Computed values

When hexagonal YAgAl (101̄0) (P6̄2m) (18.6 Å film) is calculated with HSE06, the DOS within ~0.2 eV of EF is 0.561 states/eV per atom.